Formula & Space group & Case & lab value & Theory & Remark & Result \\
\hline
orthorhombic BaCaGa$_{4}$O$_{8}$ & Imm2, orthorhombic & pressure: 10 GPa & - & DFT (r2SCAN) & - & computed direct gap E$_{g}$,dir 4.056 eV \\
Tl2LaRbI6 & R3 & - & - & revM06 & doubtful: it relaxed to a cell whose proportions differ from the given one's by over 8% & computed direct gap E$_{g}$,dir 5.757 eV \\
orthorhombic Al$_{4}$P$_{2}$AsSb & Pmm2, orthorhombic & pressure: 1.5 GPa & - & optB88-vdW & - & computed direct gap E$_{g}$,dir 0.793 eV \\
Ag2Al2Se3Te & C2 & -3% biaxial strain in the (001) plane, other dimensions held & - & optB86b-vdW & - & computed direct gap E$_{g}$,dir 1.346 eV \\
Cs2Hg3Pb2S8 & P-1 & - & - & hybrid DFT (HSE06) & - & computed direct gap E$_{g}$,dir 2.092 eV \\
tetragonal SrLiN & I4mm, tetragonal & - & - & WC & - & computed direct gap E$_{g}$,dir 1.223 eV \\
tetragonal Bi$_{2}$O$_{2}$Se & I4/mmm, tetragonal & under +3.6% shear between [100] and [001] & - & DD-PBE0 & - & computed direct gap E$_{g}$,dir 1.772 eV \\
tetragonal Al$_{2}$CO & I$\bar{4}$2d, tetragonal & - & - & hybrid DFT (HSE06) & - & computed direct gap E$_{g}$,dir 3.302 eV \\
tetragonal Be$_{2}$Hg$_{2}$ZnS$_{5}$ & I$\bar{4}$m2, tetragonal & -3.6% strain along the [110] axis, no transverse cell relaxation & - & DFT (r2SCAN) & - & computed direct gap E$_{g}$,dir 1.419 eV \\
zinc-blende CdSe & F$\bar{4}$3m, cubic & uniaxial strain ε = +3% along [110] & unstrained CdSe (sphalerite, F-43m): band gap 1.7 eV (300 K, direct) & N12 & - & computed direct gap E$_{g}$,dir 0.496 eV \\
half-Heusler ZrRhBi & - & +1% equibiaxial strain in (001) & - & DFT (PBEsol) & - & computed direct gap E$_{g}$,dir 1.099 eV \\
tetragonal NaZn$_{2}$AlS$_{4}$ & I$\bar{4}$2m, tetragonal & - & - & hybrid DFT (HSE06) & - & computed direct gap E$_{g}$,dir 3.638 eV \\
triclinic Ba$_{2}$Te$_{2}$SeS & P1, triclinic & +2.4% equibiaxial strain in (001) & - & GW (G0W0 from r2SCAN) & - & computed direct gap E$_{g}$,dir 2.138 eV \\
cubic TaIrSi & F$\bar{4}$3m, cubic & - & - & hybrid DFT (HSE06) & - & computed direct gap E$_{g}$,dir 2.279 eV \\
trigonal Pb$_{2}$CdI$_{6}$ & P$\bar{3}$1m, trigonal & -2.25% equibiaxial strain in (0001) & - & HSE06+D3 & - & computed direct gap E$_{g}$,dir 3.380 eV; strain energy 4.723 meV/atom; avg. in-plane stress (+ = tension) -0.790 GPa \\
orthorhombic GeSi$_{5}$C$_{6}$ & C222, orthorhombic & - & - & DFT (PBEsol) & - & computed direct gap E$_{g}$,dir 1.363 eV \\